Relaxed structures from a DFT study of La on Al's site in a stack of amorphous Al2O3 between Ru(0001) electrodes

They can include metastable forms and reference structures, such as a clean host or a free molecule. Learned potentials proposed many of the starting structures, and made any amorphous part.

A periodic cell (Al55LaO84Ru75), relaxed in r2SCAN:
215
Lattice="9.7515 0 0 0.3751 9.7442 0 0.039 -0.5959 27.3026" pbc="T T T"
Ru 3.345 0.401 0.039
Ru 8.579 1.696 0.021
Ru 1.44 2.353 0.05
Ru 4.019 2.95 0.03
Ru 9.358 4.256 0.018
Ru 4.781 5.543 0.003
Ru 0.342 6.835 0.039
Ru 2.955 7.549 0.009
Ru 5.962 1.022 0.07
Ru 2.153 4.988 0.056
Ru 5.53 8.204 0.05
Ru 6.327 5.157 2.038
Ru 7.456 0.597 2.086
Ru 0.315 1.238 2.07
Ru 2.943 1.911 2.127
Ru 5.561 2.574 2.091
Ru 8.187 3.199 2.053
Ru 1.042 3.84 2.14
Ru 3.689 4.491 2.104
Ru 8.949 5.802 2.088
Ru 1.816 6.463 2.089
Ru 4.431 7.084 2.083
Ru 7.077 7.748 2.057
Ru 9.705 8.392 2.073
Ru 2.559 9.056 2.063
Ru 5.191 9.69 2.083
Ru 3.312 0.388 4.23
Ru 5.951 1.049 4.227
Ru 8.579 1.692 4.221
Ru 4.072 2.99 4.231
Ru 6.7 3.64 4.214
Ru 9.308 4.288 4.236
Ru 2.194 4.933 4.241
Ru 4.829 5.589 4.217
Ru 7.443 6.237 4.231
Ru 0.299 6.891 4.235
Ru 2.949 7.552 4.213
Ru 5.573 8.181 4.22
Ru 8.209 8.836 4.223
Ru 1.069 9.482 4.246
Ru 1.45 2.326 4.26
Ru 4.814 -0.047 6.327
Ru 6.315 5.144 6.346
Ru 1.805 6.466 6.341
Ru 7.441 0.621 6.369
Ru 0.313 1.253 6.399
Ru 2.946 1.893 6.42
Ru 5.589 2.553 6.352
Ru 8.206 3.204 6.392
Ru 1.054 3.853 6.403
Ru 3.689 4.511 6.371
Ru 8.951 5.795 6.381
Ru 4.44 7.088 6.372
Ru 7.061 7.736 6.394
Ru 9.698 8.393 6.399
Ru 2.559 9.056 6.403
Ru 5.911 1.022 8.406
Ru 8.579 1.63 8.447
Ru 4.075 3.016 8.412
Ru 6.668 3.623 8.407
Ru 2.22 4.96 8.448
Ru 4.816 5.628 8.419
Ru 7.452 6.241 8.43
Ru 2.899 7.493 8.436
Ru 5.546 8.16 8.444
Ru 8.203 8.81 8.425
Ru 1.12 9.469 8.449
Ru 3.298 0.365 8.472
Ru 1.478 2.324 8.477
Ru 9.337 4.321 8.475
Ru 0.318 6.885 8.472
O 4.826 -0.049 9.856
O 6.277 3.319 10.298
O 8.686 1.151 10.485
Al 2.664 4.085 10.734
Al 7.894 7.209 10.797
O 1.583 2.588 11.116
O 8.943 4.192 11.118
Al 9.567 2.496 11.151
O 7.346 8.823 11.23
Al 7.115 4.376 11.363
Al 5.23 -0.019 11.622
O 6.684 6.082 11.63
O 4.042 3.83 11.849
Al 7.874 0.488 11.951
O 1.891 5.214 12.05
O 3.994 1.238 12.121
O 9.17 6.818 12.167
Al 9.889 5.198 12.254
O 6.331 1.166 12.414
O 4.915 8.269 12.357
Al 2.368 1.659 12.477
La 2.651 7.912 12.539
Al 5.253 2.625 12.654
O 9.045 1.995 12.789
O 1.378 0.283 12.913
O 6.833 3.626 12.918
Al 5.73 6.812 12.944
Al 3.227 4.468 13.346
O 8.949 9.247 13.295
O 4.18 6.101 13.45
O 2.306 2.854 13.743
O 9.436 4.503 13.821
Al 8.731 7.596 13.775
Al 9.665 0.712 13.994
Al 8.118 3.199 14.149
O 7.016 7.2 14.182
O 4.677 3.393 14.306
O 2.357 5.174 14.783
O 0.343 7.028 14.811
O 3.03 8.078 14.996
O 8.494 1.653 15.098
Al 0.63 5.225 15.16
O 3.752 0.872 15.262
Al 3.26 2.505 15.252
Al 3.579 6.361 15.345
O 0.536 -0.086 15.484
O 7.288 4.008 15.573
O 5.251 5.932 15.793
Al 5.514 4.137 15.862
Al 6.609 7.311 15.972
Al 1.331 7.968 16.064
Al 3.845 9.252 16.174
O 7.926 8.64 16.341
Al 7.733 0.694 16.447
O 1.805 2.4 16.433
O 3.964 3.548 16.629
O 9.704 4.81 16.631
Al 0.881 1 16.824
O 6.25 1.433 16.848
O 2.518 6.678 16.826
O 5.244 8.33 16.784
Al 8.065 4.581 17.145
O 7.473 6.357 17.31
O 2.096 -0.233 17.498
O 0.434 8.007 17.643
O 9.083 1.172 17.732
Al 2.679 3.084 17.828
O 6.183 4.009 17.807
Al 8.499 7.662 18.06
Al 5.627 2.29 18.157
Al 2.979 6.232 18.417
Al 5.595 7.935 18.475
O 4.727 6.379 18.613
O 3.905 1.974 18.663
O 8.622 3.936 18.827
O 2.563 4.613 18.861
O 7.199 8.586 18.948
Al 1.504 8.717 18.902
O 1.241 2.543 19.02
Al 9.212 2.248 19.195
Al 5.64 5.01 19.165
O 6.628 1.678 19.6
O 2.536 7.448 19.585
O 9.042 6.803 19.737
O 4.899 8.938 19.715
O 10.07 9.165 20.113
Al 6.139 0.008 20.235
Al 1.652 3.85 20.163
Al 8.518 5.133 20.219
O 6.766 5.861 20.183
Al 3.436 1.474 20.279
O 5.038 3.848 20.274
O 2.271 0.173 20.516
Al 3.577 8.264 20.814
Al 6.266 2.874 20.929
O 9.413 1.818 21.032
Al 8.922 8.069 21.035
O 2.706 2.876 21.174
O 7.784 3.809 21.2
O 0.527 4.76 21.167
O 4.845 1.023 21.291
O 7.282 -0.437 21.53
Al 0.725 0.376 21.529
Al 6.312 6.235 21.848
O 4.902 7.333 21.814
O 7.975 6.786 22.291
O 2.602 8.051 22.322
Al 8.428 2.609 22.361
O 6.499 2.38 22.611
O 9.902 8.8 22.556
Al 2.65 2.725 22.905
O 1.639 1.285 23.032
Al 0.598 4.798 22.956
Al 5.028 0.944 23.059
O 5.956 5.078 23.143
Al 7.952 -0.171 23.302
Al 4.131 7.752 23.412
O 4.217 2.44 23.596
O 9.117 3.756 23.577
O 2.146 4.246 23.595
Al 1.456 7.771 23.646
O 3.779 -0.214 23.729
O 8.661 1.385 23.697
O 0.41 6.345 23.74
O 6.293 0.197 23.933
Al 5.665 3.456 23.883
Al 8.47 6.706 24.009
O 2.975 6.77 24.387
O 5.618 7.445 24.414
Al 2.273 0.407 24.457
O 8.287 8.314 24.655
Al 5.934 5.799 24.882
Al 8.557 2.667 24.998
Al 2.889 5.129 25.042
O 1.509 8.945 24.968
O 4.636 4.607 25.121
O 6.813 3.047 25.156
O 7.653 5.715 25.162
Al 6.571 8.755 25.204
O 2.815 1.343 25.835
Ru 1.117 8.858 27.23
Ru 6.727 3.018 27.274
Ru 7.537 5.667 27.295
Ru 8.262 8.274 27.297

A periodic cell (Al55LaO84Ru75), relaxed in r2SCAN:
215
Lattice="9.7515 0 0 0.3751 9.7442 0 0.039 -0.5959 27.3026" pbc="T T T"
Ru 3.342 0.402 0.039
Ru 8.576 1.7 0.02
Ru 1.436 2.355 0.048
Ru 4.016 2.953 0.029
Ru 9.357 4.261 0.018
Ru 4.778 5.547 0.003
Ru 0.34 6.836 0.037
Ru 2.953 7.551 0.01
Ru 5.96 1.026 0.068
Ru 2.15 4.991 0.056
Ru 5.527 8.204 0.051
Ru 6.324 5.159 2.037
Ru 7.454 0.601 2.085
Ru 0.312 1.24 2.07
Ru 2.94 1.914 2.125
Ru 5.559 2.577 2.09
Ru 8.184 3.202 2.052
Ru 1.038 3.842 2.138
Ru 3.686 4.493 2.104
Ru 8.946 5.805 2.088
Ru 1.812 6.465 2.089
Ru 4.428 7.086 2.083
Ru 7.074 7.751 2.056
Ru 9.702 8.394 2.071
Ru 2.556 9.058 2.062
Ru 5.189 9.693 2.082
Ru 3.31 0.389 4.224
Ru 5.947 1.052 4.223
Ru 8.576 1.697 4.22
Ru 4.069 2.994 4.227
Ru 6.697 3.644 4.216
Ru 9.305 4.292 4.239
Ru 2.191 4.935 4.238
Ru 4.828 5.59 4.217
Ru 7.439 6.237 4.231
Ru 0.296 6.894 4.232
Ru 2.943 7.555 4.208
Ru 5.57 8.185 4.217
Ru 8.208 8.839 4.219
Ru 1.066 9.486 4.243
Ru 1.445 2.328 4.257
Ru 4.811 -0.041 6.323
Ru 1.8 6.465 6.339
Ru 7.44 0.626 6.362
Ru 0.308 1.254 6.395
Ru 2.942 1.894 6.416
Ru 5.585 2.558 6.351
Ru 8.201 3.205 6.397
Ru 1.053 3.855 6.402
Ru 3.685 4.513 6.367
Ru 6.313 5.146 6.352
Ru 8.948 5.797 6.386
Ru 4.436 7.09 6.367
Ru 7.06 7.739 6.385
Ru 9.696 8.395 6.394
Ru 2.559 9.06 6.397
Ru 5.929 1.037 8.399
Ru 4.06 3.016 8.409
Ru 6.659 3.624 8.416
Ru 2.219 4.962 8.449
Ru 4.809 5.635 8.417
Ru 7.449 6.256 8.434
Ru 2.893 7.494 8.426
Ru 5.556 8.123 8.434
Ru 8.204 8.815 8.422
Ru 1.119 9.467 8.442
Ru 3.279 0.375 8.472
Ru 8.562 1.635 8.451
Ru 1.476 2.31 8.471
Ru 9.336 4.328 8.474
Ru 0.313 6.889 8.473
O 4.858 -0.08 9.777
O 6.304 3.379 10.338
O 8.566 1.235 10.508
Al 2.647 3.967 10.707
Al 7.939 7.295 10.808
O 1.525 2.53 11.125
O 9.014 4.229 11.11
Al 9.519 2.502 11.2
O 7.33 8.903 11.197
Al 7.22 4.454 11.299
Al 5.153 -0.11 11.567
O 6.764 6.123 11.612
O 3.5 0.512 11.907
O 4.001 3.585 11.859
Al 7.732 0.586 11.985
O 1.933 5.108 12.016
O 9.221 6.875 12.179
O 6.071 1.243 12.336
Al 9.948 5.246 12.252
O 5.102 8.169 12.434
Al 2.28 1.574 12.469
La 2.818 8.17 12.503
Al 5.41 2.851 12.708
O 8.886 2.022 12.817
O 6.916 3.772 12.916
O 1.159 0.326 12.969
Al 5.798 6.689 12.999
Al 3.183 4.431 13.311
O 4.209 6.002 13.42
O 8.728 9.304 13.373
O 2.368 2.78 13.728
O 9.482 4.522 13.814
Al 8.737 7.614 13.798
Al 9.533 0.706 14.042
Al 8.159 3.265 14.19
O 7.072 7.093 14.236
O 4.74 3.383 14.327
O 2.355 5.132 14.767
O 0.335 7.033 14.842
O 3.043 8.072 14.986
O 3.779 0.835 15.238
O 8.481 1.707 15.161
Al 0.643 5.245 15.176
Al 3.291 2.468 15.251
Al 3.572 6.338 15.297
O 0.465 -0.104 15.51
O 7.292 4.043 15.589
O 5.237 5.933 15.801
Al 5.519 4.146 15.902
Al 6.618 7.292 15.995
Al 1.331 7.97 16.077
Al 3.859 9.23 16.172
O 1.821 2.365 16.426
O 7.919 8.638 16.379
Al 7.727 0.692 16.488
O 3.963 3.528 16.625
O 9.717 4.774 16.631
Al 0.87 0.987 16.826
O 2.511 6.653 16.799
O 5.254 8.322 16.799
O 6.241 1.431 16.868
Al 8.079 4.582 17.163
O 7.48 6.345 17.335
O 2.089 -0.261 17.477
O 0.436 7.984 17.663
O 9.084 1.159 17.76
Al 2.673 3.074 17.824
O 6.171 4.005 17.814
Al 8.499 7.66 18.08
Al 5.617 2.286 18.178
Al 2.978 6.227 18.396
Al 5.595 7.929 18.488
O 4.725 6.374 18.617
O 3.895 1.965 18.667
O 8.617 3.931 18.837
O 2.568 4.608 18.854
Al 1.5 8.709 18.912
O 1.239 2.547 19.02
O 7.197 8.575 18.974
Al 9.215 2.246 19.211
Al 5.632 5.005 19.176
O 6.621 1.669 19.613
O 2.537 7.437 19.576
O 4.893 8.936 19.721
O 9.036 6.793 19.753
O 10.064 9.149 20.126
Al 1.658 3.853 20.162
Al 8.512 5.126 20.232
O 6.759 5.849 20.196
Al 6.132 0.001 20.25
Al 3.429 1.466 20.283
O 5.033 3.833 20.275
O 2.259 0.164 20.503
Al 3.57 8.253 20.811
Al 6.261 2.866 20.94
O 9.413 1.808 21.039
Al 8.912 8.061 21.048
O 2.701 2.869 21.176
O 7.782 3.797 21.207
O 0.526 4.751 21.17
O 4.834 1.015 21.301
O 7.273 -0.442 21.547
Al 0.722 0.361 21.536
O 4.89 7.321 21.81
Al 6.304 6.23 21.858
O 7.967 6.78 22.3
O 2.592 8.056 22.318
Al 8.426 2.598 22.368
O 6.495 2.369 22.619
O 9.894 8.792 22.568
Al 2.645 2.717 22.907
O 1.638 1.273 23.032
Al 0.594 4.79 22.96
Al 5.025 0.937 23.068
O 5.95 5.067 23.145
Al 7.946 -0.177 23.317
Al 4.125 7.746 23.408
O 4.212 2.433 23.601
O 9.113 3.748 23.581
O 2.141 4.237 23.598
Al 1.451 7.764 23.648
O 3.776 -0.222 23.735
O 8.659 1.378 23.705
O 0.405 6.337 23.743
O 6.289 0.195 23.95
Al 5.659 3.449 23.889
Al 8.466 6.699 24.016
O 2.969 6.762 24.376
O 5.618 7.435 24.397
Al 2.27 0.4 24.461
O 8.28 8.306 24.667
Al 5.927 5.793 24.885
Al 8.553 2.661 25.004
Al 2.884 5.124 25.042
O 1.506 8.937 24.971
O 4.63 4.601 25.122
O 6.809 3.042 25.16
O 7.647 5.706 25.163
Al 6.558 8.741 25.208
O 2.81 1.342 25.835
Ru 1.115 8.86 27.229
Ru 6.724 3.02 27.275
Ru 7.534 5.669 27.295
Ru 8.259 8.276 27.295

A periodic cell (Al55LaO84Ru75), relaxed in r2SCAN:
215
Lattice="9.7515 0 0 0.3751 9.7442 0 0.039 -0.5959 27.3026" pbc="T T T"
Ru 3.352 0.402 0.042
Ru 8.586 1.694 0.027
Ru 4.027 2.952 0.037
Ru 9.365 4.258 0.023
Ru 4.789 5.548 0.007
Ru 0.351 6.838 0.043
Ru 2.964 7.551 0.015
Ru 8.229 8.87 0.002
Ru 5.971 1.024 0.072
Ru 1.452 2.353 0.053
Ru 2.161 4.989 0.063
Ru 5.544 8.201 0.055
Ru 6.334 5.159 2.042
Ru 7.463 0.598 2.092
Ru 0.326 1.24 2.075
Ru 2.951 1.913 2.13
Ru 5.569 2.574 2.095
Ru 8.196 3.201 2.057
Ru 1.051 3.841 2.144
Ru 3.696 4.492 2.112
Ru 8.957 5.804 2.092
Ru 1.824 6.465 2.096
Ru 4.44 7.085 2.088
Ru 7.086 7.75 2.064
Ru 9.713 8.394 2.077
Ru 2.568 9.056 2.069
Ru 5.199 9.693 2.09
Ru 3.319 0.393 4.241
Ru 5.959 1.049 4.232
Ru 8.59 1.691 4.224
Ru 4.077 2.989 4.24
Ru 6.71 3.642 4.218
Ru 9.321 4.289 4.242
Ru 4.836 5.591 4.219
Ru 7.453 6.237 4.235
Ru 0.308 6.893 4.241
Ru 2.957 7.557 4.221
Ru 5.58 8.183 4.226
Ru 8.218 8.837 4.229
Ru 1.46 2.331 4.266
Ru 2.2 4.933 4.25
Ru 1.077 9.488 4.253
Ru 4.818 -0.045 6.344
Ru 5.601 2.556 6.348
Ru 6.323 5.146 6.344
Ru 1.815 6.469 6.347
Ru 7.447 0.62 6.374
Ru 0.324 1.258 6.404
Ru 2.951 1.898 6.435
Ru 8.218 3.205 6.393
Ru 1.07 3.854 6.419
Ru 3.697 4.513 6.381
Ru 8.962 5.796 6.392
Ru 4.45 7.089 6.374
Ru 7.07 7.738 6.394
Ru 9.711 8.394 6.406
Ru 2.566 9.059 6.407
Ru 5.919 1.027 8.411
Ru 8.579 1.618 8.442
Ru 4.099 3.026 8.415
Ru 6.683 3.625 8.406
Ru 4.824 5.631 8.424
Ru 7.461 6.226 8.43
Ru 5.55 8.169 8.447
Ru 8.212 8.806 8.422
Ru 3.322 0.354 8.475
Ru 1.486 2.345 8.51
Ru 9.337 4.331 8.476
Ru 2.248 4.978 8.458
Ru 0.328 6.889 8.48
Ru 2.912 7.498 8.459
Ru 1.121 9.467 8.454
O 4.844 -0.037 9.879
O 6.257 3.239 10.284
O 8.721 1.074 10.475
Al 2.714 3.897 10.711
O 1.551 2.547 10.752
Al 7.884 7.118 10.77
O 8.945 4.072 11.107
Al 9.643 2.379 11.179
O 7.345 8.729 11.234
Al 7.123 4.29 11.335
Al 5.262 -0.097 11.626
O 6.689 5.997 11.642
Al 7.896 0.395 11.911
O 4.077 3.738 11.858
O 1.898 5.085 12.026
O 9.195 6.722 12.133
Al 9.891 5.086 12.215
La 2.617 7.72 12.242
O 4.054 1.135 12.254
O 4.887 8.192 12.324
O 6.38 1.108 12.377
Al 5.281 2.56 12.642
O 9.111 1.905 12.805
O 6.841 3.551 12.904
Al 5.707 6.737 12.927
O 1.415 0.055 12.998
Al 2.742 1.117 13.339
Al 3.197 4.372 13.301
O 8.945 9.155 13.266
O 4.13 6.033 13.403
Al 8.723 7.5 13.721
O 2.297 2.76 13.759
O 9.448 4.429 13.801
Al 9.633 0.61 13.993
Al 8.125 3.135 14.128
O 7.001 7.163 14.158
O 4.675 3.335 14.355
O 2.361 5.059 14.79
O 0.305 6.953 14.807
O 3.461 0.86 15.041
O 2.987 8.029 14.957
O 8.423 1.578 15.082
Al 0.621 5.159 15.143
Al 3.209 2.637 15.337
Al 3.548 6.324 15.289
O 0.516 -0.113 15.502
O 7.311 3.995 15.519
O 5.23 5.929 15.756
Al 5.542 4.125 15.866
Al 6.585 7.306 15.944
Al 1.292 7.912 16.023
Al 3.738 9.227 16.102
O 7.853 8.662 16.353
Al 7.629 0.717 16.471
O 1.791 2.38 16.479
O 9.722 4.733 16.623
O 3.955 3.562 16.702
O 5.18 8.382 16.72
Al 0.817 0.991 16.838
O 2.491 6.633 16.799
O 6.15 1.485 16.9
Al 8.069 4.562 17.112
O 7.48 6.345 17.261
O 2.073 -0.236 17.481
O 0.398 7.978 17.613
O 9.021 1.178 17.727
O 6.23 4.06 17.697
Al 2.638 3.061 17.893
Al 8.456 7.657 18.043
Al 5.584 2.388 18.255
Al 2.972 6.205 18.393
Al 5.51 8.011 18.425
O 3.843 1.897 18.643
O 4.729 6.401 18.572
O 8.584 3.946 18.829
O 2.545 4.604 18.897
O 7.14 8.563 18.919
Al 1.468 8.675 18.865
O 1.178 2.539 19.044
Al 5.707 5.05 19.067
Al 9.121 2.235 19.219
O 2.535 7.444 19.547
O 6.74 1.638 19.586
O 9.004 6.802 19.73
O 4.863 8.978 19.714
O 5.148 3.667 19.946
O 10.071 9.155 20.097
Al 6.155 -0.006 20.216
Al 1.617 3.832 20.187
Al 8.5 5.126 20.234
O 6.733 5.827 20.215
Al 3.437 1.44 20.28
O 2.271 0.166 20.579
Al 3.549 8.253 20.812
Al 6.286 2.816 20.913
Al 8.931 8.056 21.043
O 9.391 1.804 21.052
O 2.741 2.887 21.163
O 7.777 3.788 21.203
O 0.505 4.758 21.184
O 4.901 1.08 21.256
O 7.274 -0.467 21.521
Al 0.709 0.377 21.535
O 4.893 7.344 21.785
Al 6.308 6.262 21.869
O 7.987 6.769 22.291
O 2.582 7.986 22.31
Al 8.421 2.606 22.385
O 9.899 8.798 22.549
O 6.494 2.388 22.619
Al 2.647 2.73 22.9
Al 5.035 0.953 23.044
O 1.623 1.303 23.034
Al 0.588 4.796 22.976
O 5.923 5.077 23.125
Al 7.946 -0.18 23.307
Al 4.121 7.746 23.393
O 4.215 2.441 23.584
O 9.112 3.749 23.593
O 2.147 4.252 23.589
O 3.761 -0.209 23.666
O 8.65 1.376 23.706
Al 1.458 7.758 23.66
O 0.405 6.341 23.76
O 6.283 0.189 23.925
Al 5.658 3.463 23.896
Al 8.463 6.698 24.02
Al 2.274 0.415 24.449
O 2.983 6.771 24.401
O 5.628 7.449 24.357
O 8.28 8.31 24.651
Al 5.91 5.816 24.895
Al 8.55 2.653 25.018
O 1.515 8.95 24.958
O 4.632 4.6 25.119
Al 2.886 5.125 25.051
O 6.807 3.037 25.16
O 7.631 5.703 25.152
Al 6.56 8.747 25.203
O 2.828 1.337 25.83
Ru 1.123 8.861 27.237
Ru 6.734 3.019 27.281
Ru 7.541 5.667 27.296

A periodic cell (Al55LaO84Ru75), relaxed in r2SCAN:
215
Lattice="9.7515 0 0 0.3751 9.7442 0 0.039 -0.5959 27.3026" pbc="T T T"
Ru 3.343 0.395 0.04
Ru 8.576 1.689 0.025
Ru 1.442 2.347 0.05
Ru 4.018 2.945 0.034
Ru 9.357 4.254 0.021
Ru 4.781 5.545 0.003
Ru 0.342 6.831 0.04
Ru 2.954 7.545 0.016
Ru 8.22 8.864 -0.001
Ru 5.962 1.019 0.07
Ru 2.152 4.985 0.056
Ru 5.536 8.193 0.052
Ru 6.325 5.152 2.038
Ru 7.454 0.593 2.089
Ru 0.315 1.234 2.072
Ru 2.941 1.906 2.126
Ru 5.56 2.569 2.092
Ru 8.186 3.195 2.054
Ru 1.041 3.834 2.14
Ru 3.686 4.486 2.107
Ru 8.948 5.797 2.091
Ru 1.813 6.457 2.093
Ru 4.43 7.079 2.086
Ru 7.076 7.744 2.061
Ru 9.704 8.387 2.074
Ru 2.558 9.05 2.067
Ru 5.189 9.687 2.086
Ru 3.31 0.385 4.234
Ru 5.948 1.042 4.227
Ru 8.58 1.686 4.223
Ru 4.068 2.982 4.235
Ru 6.7 3.637 4.218
Ru 9.311 4.282 4.243
Ru 2.188 4.925 4.245
Ru 4.828 5.581 4.217
Ru 7.442 6.228 4.233
Ru 0.297 6.885 4.238
Ru 2.944 7.549 4.215
Ru 5.57 8.177 4.22
Ru 8.209 8.831 4.225
Ru 1.065 9.482 4.25
Ru 1.446 2.323 4.263
Ru 4.808 -0.052 6.335
Ru 5.589 2.55 6.344
Ru 6.313 5.138 6.348
Ru 1.801 6.457 6.343
Ru 7.438 0.614 6.369
Ru 0.31 1.247 6.404
Ru 2.939 1.888 6.426
Ru 8.205 3.195 6.399
Ru 1.059 3.844 6.418
Ru 3.684 4.506 6.374
Ru 8.948 5.787 6.398
Ru 4.438 7.079 6.365
Ru 7.061 7.729 6.387
Ru 9.7 8.386 6.404
Ru 2.556 9.051 6.397
Ru 5.92 1.027 8.399
Ru 4.073 3.021 8.407
Ru 6.665 3.614 8.415
Ru 4.81 5.625 8.42
Ru 7.448 6.228 8.436
Ru 2.897 7.488 8.443
Ru 5.546 8.135 8.435
Ru 8.204 8.802 8.422
Ru 1.113 9.451 8.447
Ru 3.302 0.349 8.468
Ru 8.556 1.613 8.45
Ru 1.473 2.315 8.508
Ru 9.331 4.325 8.479
Ru 2.238 4.966 8.455
Ru 0.314 6.883 8.483
O 4.857 -0.063 9.815
O 6.305 3.278 10.325
O 8.589 1.19 10.514
Al 2.719 3.782 10.692
O 1.537 2.455 10.77
Al 7.951 7.219 10.778
O 9.045 4.113 11.09
Al 9.632 2.385 11.223
O 7.347 8.829 11.198
Al 7.256 4.346 11.262
Al 5.186 -0.195 11.58
O 6.82 6.018 11.613
O 4.06 3.548 11.885
Al 7.754 0.521 11.964
O 1.947 5.006 11.961
O 3.559 0.401 12.065
O 9.267 6.805 12.141
Al 9.963 5.158 12.2
La 2.792 8.003 12.192
O 5.077 8.008 12.277
O 6.101 1.163 12.368
Al 5.439 2.784 12.721
O 8.986 1.944 12.835
O 6.952 3.679 12.894
Al 5.802 6.595 12.954
O 1.209 0.124 13.085
Al 2.634 1.085 13.319
Al 3.157 4.387 13.253
O 8.734 9.235 13.348
O 4.199 5.934 13.394
O 2.364 2.758 13.739
Al 8.743 7.541 13.738
O 9.507 4.476 13.786
Al 9.516 0.621 14.05
Al 8.19 3.213 14.166
O 7.062 7.077 14.192
O 4.781 3.298 14.379
O 2.365 5.073 14.754
O 0.304 6.988 14.839
O 3.021 8.04 14.909
O 3.478 0.845 14.985
O 8.423 1.65 15.144
Al 0.645 5.207 15.152
Al 3.57 6.325 15.237
Al 3.268 2.611 15.315
O 0.451 -0.114 15.542
O 7.338 4.052 15.532
O 5.24 5.94 15.767
Al 5.569 4.144 15.897
Al 6.613 7.299 15.953
Al 1.299 7.937 16.044
Al 3.766 9.223 16.069
O 7.863 8.673 16.378
Al 7.642 0.728 16.51
O 1.829 2.363 16.456
O 9.753 4.721 16.619
O 3.964 3.576 16.677
O 5.203 8.392 16.709
Al 0.83 0.998 16.842
O 2.51 6.648 16.763
O 6.156 1.492 16.917
Al 8.102 4.583 17.128
O 7.504 6.351 17.281
O 2.09 -0.248 17.449
O 0.418 7.975 17.642
O 6.238 4.065 17.71
O 9.041 1.185 17.756
Al 2.651 3.078 17.869
Al 8.472 7.669 18.064
Al 5.594 2.393 18.273
Al 2.986 6.225 18.363
Al 5.523 8.028 18.416
O 3.85 1.918 18.637
O 4.742 6.417 18.562
O 8.601 3.958 18.835
O 2.566 4.622 18.876
O 7.148 8.572 18.934
Al 1.486 8.697 18.884
O 1.199 2.563 19.031
Al 5.707 5.063 19.073
Al 9.154 2.254 19.229
O 2.546 7.444 19.538
O 6.723 1.644 19.604
O 9.006 6.806 19.743
O 4.863 8.989 19.702
O 5.148 3.683 19.959
O 10.065 9.149 20.108
Al 6.149 0 20.23
Al 1.643 3.856 20.175
Al 8.507 5.135 20.243
O 6.738 5.83 20.222
Al 3.435 1.445 20.269
O 2.254 0.169 20.523
Al 3.556 8.259 20.797
Al 6.296 2.839 20.917
O 9.406 1.807 21.05
Al 8.924 8.059 21.053
O 2.746 2.892 21.156
O 7.792 3.792 21.207
O 0.52 4.763 21.179
O 4.876 1.06 21.268
O 7.269 -0.462 21.535
Al 0.715 0.368 21.534
O 4.887 7.346 21.774
Al 6.306 6.266 21.873
O 7.984 6.771 22.296
O 2.581 8.029 22.297
Al 8.43 2.602 22.384
O 6.495 2.385 22.613
O 9.894 8.798 22.557
Al 2.651 2.727 22.893
Al 5.036 0.951 23.05
O 1.636 1.292 23.019
Al 0.592 4.795 22.972
O 5.921 5.073 23.119
Al 7.945 -0.178 23.317
Al 4.122 7.753 23.382
O 4.215 2.44 23.586
O 9.116 3.749 23.591
O 2.147 4.245 23.587
Al 1.458 7.761 23.648
O 3.769 -0.21 23.683
O 8.656 1.377 23.708
O 0.406 6.341 23.753
O 6.286 0.198 23.939
Al 5.658 3.462 23.894
Al 8.464 6.698 24.023
O 5.633 7.446 24.335
Al 2.275 0.412 24.447
O 2.981 6.764 24.365
O 8.277 8.308 24.658
Al 5.907 5.818 24.892
Al 8.551 2.658 25.018
Al 2.886 5.129 25.044
O 1.516 8.945 24.954
O 4.631 4.601 25.115
O 7.628 5.699 25.149
O 6.807 3.035 25.157
Al 6.55 8.741 25.202
O 2.818 1.339 25.828
Ru 1.117 8.855 27.233
Ru 6.726 3.013 27.278
Ru 7.533 5.662 27.293
